{"formula": "tetragonal AlPt5Hf", "sg": "P4/mmm", "xc": "r2SCAN", "shear modulus μ [GPa]": 95.7, "modulus of elasticity [GPa]": 250, "Poisson's ratio": 0.31, "volumetric mass density [g/cm³]": 17.4, "bulk modulus (K) [GPa]": 215, "Ranganathan–Ostoja-Starzewski anisotropy index": 0.24}
{"formula": "tetragonal Nb4KO6", "sg": "P4/mmm", "xc": "r2SCAN", "shear modulus μ [GPa]": 107, "modulus of elasticity [GPa]": 272, "Poisson's ratio": 0.27, "volumetric mass density [g/cm³]": 5.93, "bulk modulus (K) [GPa]": 194, "Ranganathan–Ostoja-Starzewski anisotropy index": 0.73}
{"formula": "KHCO2", "sg": "Cmcm", "xc": "r2SCAN", "shear modulus μ [GPa]": 11.1, "modulus of elasticity [GPa]": 28.8, "Poisson's ratio": 0.29, "volumetric mass density [g/cm³]": 2.04, "bulk modulus (K) [GPa]": 22.4, "Ranganathan–Ostoja-Starzewski anisotropy index": 0.43}
{"formula": "triclinic C14H22Cl4N4", "sg": "P-1", "xc": "r2SCAN+rVV10", "shear modulus μ [GPa]": 5.4, "modulus of elasticity [GPa]": 14.6, "Poisson's ratio": 0.35, "volumetric mass density [g/cm³]": 1.46, "bulk modulus (K) [GPa]": 14.0, "Ranganathan–Ostoja-Starzewski anisotropy index": 3.6}
{"formula": "orthorhombic RuMg2Y", "sg": "Cmcm", "xc": "r2SCAN", "shear modulus μ [GPa]": 30.3, "modulus of elasticity [GPa]": 79.3, "Poisson's ratio": 0.31, "volumetric mass density [g/cm³]": 4.64, "bulk modulus (K) [GPa]": 68.9, "Ranganathan–Ostoja-Starzewski anisotropy index": 1.1}
{"formula": "monoclinic ScGeTe3", "sg": "P21/m", "xc": "r2SCAN+rVV10", "shear modulus μ [GPa]": 10.4, "modulus of elasticity [GPa]": 28.0, "Poisson's ratio": 0.35, "volumetric mass density [g/cm³]": 5.60, "bulk modulus (K) [GPa]": 28.8, "Ranganathan–Ostoja-Starzewski anisotropy index": 5.6}
{"formula": "cubic SnCoNb", "sg": "F-43m", "xc": "r2SCAN", "shear modulus μ [GPa]": 85.6, "modulus of elasticity [GPa]": 220, "Poisson's ratio": 0.28, "volumetric mass density [g/cm³]": 8.62, "bulk modulus (K) [GPa]": 169, "Ranganathan–Ostoja-Starzewski anisotropy index": 0.24, "measured": "density = 8.51 g/cm³ (half-Heusler, polycrystal, 99.86% dense, spark plasma sintered, Archimedes)"}
{"formula": "monoclinic ZrSrSi2O7", "sg": "C2", "xc": "r2SCAN", "shear modulus μ [GPa]": 64.2, "modulus of elasticity [GPa]": 167, "Poisson's ratio": 0.30, "volumetric mass density [g/cm³]": 4.06, "bulk modulus (K) [GPa]": 136, "Ranganathan–Ostoja-Starzewski anisotropy index": 1.3}
{"formula": "cobaltite (CoAsS)", "xc": "r2SCAN", "shear modulus μ [GPa]": 120, "modulus of elasticity [GPa]": 281, "Poisson's ratio": 0.17, "volumetric mass density [g/cm³]": 6.41, "bulk modulus (K) [GPa]": 143, "Ranganathan–Ostoja-Starzewski anisotropy index": 0.19, "measured": "density = 6.3 g/cm³ (cobaltite, specific gravity)"}
{"formula": "triclinic Er2CoS2O14Te2", "sg": "P-1", "xc": "r2SCAN+U", "shear modulus μ [GPa]": 32.5, "modulus of elasticity [GPa]": 80.5, "Poisson's ratio": 0.24, "volumetric mass density [g/cm³]": 5.54, "bulk modulus (K) [GPa]": 47.2, "Ranganathan–Ostoja-Starzewski anisotropy index": 1.4}
{"formula": "Y2Ni7", "sg": "R-3m", "xc": "r2SCAN", "shear modulus μ [GPa]": 64.2, "modulus of elasticity [GPa]": 169, "Poisson's ratio": 0.31, "volumetric mass density [g/cm³]": 7.86, "bulk modulus (K) [GPa]": 150, "Ranganathan–Ostoja-Starzewski anisotropy index": 0.17}
{"formula": "orthorhombic NaCHN4·H2O", "sg": "Pmma", "xc": "r2SCAN+rVV10", "shear modulus μ [GPa]": 12.0, "modulus of elasticity [GPa]": 31.7, "Poisson's ratio": 0.32, "volumetric mass density [g/cm³]": 1.82, "bulk modulus (K) [GPa]": 26.3, "Ranganathan–Ostoja-Starzewski anisotropy index": 3.9}